* zinc-blende boron nitride, point defect C_B, uncharged, spin magnetic moment 1 μ_B: DFT-PBEsol on-site force constant of C (softest direction) 19.7 eV/Å², on-site force constant of C (intermediate direction) 44.1 eV/Å², on-site force constant of C (stiffest direction) 44.1 eV/Å²
* BHF₂* → BHF* + F* on Mo(110): rev-vdW-DF2 (remark: this method missed its lab check) activation barrier from the adsorbed reactant 0.31 eV, energy of the transition state relative to the gas-phase reactant -0.86 eV
* zinc-blende indium monophosphide, point defect Agᵢ, each chemical potential set to the energy per atom of the pure element: DFT-HSE06 (remark: a lower state may be missing; not checked against measurements) formation energy with Fermi level in mid gap 1.24 eV, most stable charge with Fermi level in mid gap 1 e, formation energy with Fermi level at valence band top (charge +1) 0.53 eV
* InGaZnO₄ in the amorphous phase, In atom (bonded to 6 O at 2.05 to 2.50 Å), defect-free, melt-quenched sample 4: DFT-r2SCAN (remark: such values missed their lab check, which had only other elements; a learned potential made the glass) quadrupole coupling C_Q of ¹¹⁵In -119 MHz, field-gradient asymmetry η 0.87
* gas-phase oxygen atom transfer reaction VOCl₃ + CO → VCl₃ + CO₂: PW6B95-D3(BJ)//ωB97X-D3(BJ) (remark: the same calculation in ωB97M-V missed its lab check on activation energies; spin-contaminated; part of the path wasn't followed, so the barrier may be higher) transition-state enthalpy at 298 K (relative to the separated reactants, singlet path) 132.4 kJ/mol
* oxygen vacancy with 2 incorporated hydrogen atoms near the interface of amorphous Al₂O₃ on amorphous InGaZn₄O₇, 0.7 Å from interface 1 on the amorphous Al₂O₃ side: DFT-HSE06 (remark: one site in one model; includes a wider rearrangement of the stack; a lower structure may be missing; the passivant doesn't stay bonded at the defect; not checked against measurements) binding energy (positive if bound) relative to 2 free H atoms (Fermi level at the VBM of amorphous InGaZn4O7) 10.32 eV, binding energy (positive if bound) relative to 2 free H atoms (Fermi level at mid-gap of amorphous InGaZn4O7) 7.85 eV, binding energy (positive if bound) relative to 2 free H atoms (Fermi level at the CBM of amorphous InGaZn4O7) 5.38 eV
* calcium copper phosphide Ca₂Cu₆P₅ (I4/mmm, no. 139), r2SCAN-relaxed structure: LAK product ρλ of resistivity and mean free path (constant mean free path, along a) 28.7 ×10⁻¹⁶ Ω m², product ρλ of resistivity and mean free path (constant mean free path, along c) 55.1 ×10⁻¹⁶ Ω m², product ρλ of resistivity and mean free path (constant mean free path, from the conductivity's mean over directions) 34.1 ×10⁻¹⁶ Ω m²
* baddeleyite-type hafnium(IV) oxide, (La_Hf–Hᵢ) defect complex, net spin moment: 1 μB for charge +1, 0 μB for charge 0, metastable defect configuration for charge 0: HISS (remark: such values missed their lab check) relaxation energy (charge +1, from the geometry of charge 0) 1.27 eV, Huang Rhys factor (charge +1, from the geometry of charge 0) 39, effective phonon energy (charge +1, along the +1/0 configuration coordinate) 28 meV, relaxation energy (charge 0, from the geometry of charge +1) 1.72 eV, Huang Rhys factor (charge 0, from the geometry of charge +1) 52, effective phonon energy (charge 0, along the +1/0 configuration coordinate) 30 meV